## ZrNi2Cu [I4/mmm], (100) surface, 7.6 Å film
BEEF-vdW results
calculated E_gap: 0.00 eV

## AuNiSbSn, thin film exposing the (11-20) face, thickness t ≈ 10 Å (ordered-cell indices), Pb substitution at the outermost Sn sites
rev-vdW-DF2 results
calculated E_gap: 0.00 eV

## (11-20) Cd3Hg2S2Te3 surface [R3m], slab thickness = 6.6 Å
hybrid DFT (HSE06) results
calculated E_gap: 1.87 eV

## VOF (vanadium(III) oxyfluoride) [P41212], (001)-oriented surface, slab thickness = 4.6 Å
hybrid DFT (HSE06) results
calculated E_gap: 2.09 eV

## In2TeS4 [C2/m]
rev-vdW-DF2 results
calculated E_gap: 0.71 eV

## Ba3Pd2Ge4, (110) film, about 8 Å thick (on the ordered crystal's own axes)
rev-vdW-DF2 results
calculated E_gap: 0.00 eV

## Cu3In5Ni2 [Cm]
DFT-PBEsol results
calculated E_gap: 0.00 eV

## V2FePt6 [P-62m], (10-10) surface, 6.4 Å film
r²SCAN+rVV10 results
remark: not the ground state
calculated E_gap: 0.00 eV

## (010) La2O6ScY surface [P21/c], slab thickness = 11.8 Å
hybrid DFT (HSE06) results
calculated E_gap: 4.57 eV

## S8Sn3Ti [P2/m]
N12-SX results
calculated E_gap: 1.20 eV

## Sc2Te3 (scandium(III) telluride) [R-3c], (0001)-oriented surface, slab thickness = 6.6 Å
hybrid DFT (HSE06) results
calculated E_gap: 1.42 eV

## Mo3ReS10Ta [Cm], free-standing 2D crystal, 1L nanosheet
HSE06+D3(BJ) results
calculated E_gap: 1.11 eV

## YFeB [P4/nmm], (100) surface, 3.5 Å film
DFT-PBEsol results
calculated E_gap: 0.00 eV

## ScPd2In2 [P-3m1]
hybrid DFT (HSE06) results
calculated E_gap: 0.00 eV

## (100) Cl4Cs2O2Ru surface [I4/mmm], slab thickness = 10.9 Å
DFT (r2SCAN) results
calculated E_gap: 1.28 eV

## MgTi4O8 [F-43m], (001) surface, 4.2 Å film
DFT-PBEsol results
calculated E_gap: 0.00 eV

## (110) Ba2InSr surface [I-4], slab thickness = 10.0 Å
hybrid DFT (HSE06) results
calculated E_gap: 0.00 eV

## (100) MgNiSi surface [P4/nmm], slab thickness = 5.8 Å
PBEsol+DMFT results
calculated E_gap: 0.00 eV

## MoS2Te2V [Cm]
HSE06+D3(BJ) results
calculated E_gap: 0.00 eV

## (101) PtRu2Ti3 surface [P4/mmm], slab thickness = 5.9 Å
DFT (r2SCAN) results
calculated E_gap: 0.00 eV

## (100) MoNb2 surface [I4/mmm], slab thickness = 8.0 Å
r²SCAN+rVV10 results
calculated E_gap: 0.00 eV

## Zr2CoNi [P21/m], (010) surface, 8.0 Å film
hybrid DFT (HSE06) results
calculated E_gap: 0.00 eV

## (110) AuMg2Rh surface [P4/mmm], slab thickness = 11.4 Å
r²SCAN+D3(BJ)-ATM results
calculated E_gap: 0.00 eV

## Al2LaY4, thin film exposing the (11-20) face, with a thickness of about 8 Å, orientation given in the ordered crystal's own axes
DFT (r2SCAN) results
calculated E_gap: 0.00 eV

## (11-20) Ca3La2 surface [R-3m], slab thickness = 7.5 Å
hybrid DFT (HSE06) results
calculated E_gap: 0.00 eV

## (100) AlCu5Ni2Pt2 surface [C2], slab thickness = 4.2 Å
HISS results
calculated E_gap: 0.00 eV

## Ag2Al [C2/c]
DFT (r2SCAN) results
calculated E_gap: 0.00 eV

## Ag6CuPd [Fmmm]
DFT (r2SCAN) results
calculated E_gap: 0.00 eV

## Fe5Co6Ge [Immm]
DFT-PBEsol results
calculated E_gap: 0.00 eV

## (110) Ir8Nb surface [I4/mmm], slab thickness = 11.6 Å
HISS results
calculated E_gap: 0.00 eV

## (11-20) Al3Pt4Sc surface [R-3m], slab thickness = 6.4 Å
DFT (r2SCAN) results
calculated E_gap: 0.00 eV

## NiTi3 [P4/mmm]
DFT-PBEsol results
calculated E_gap: 0.00 eV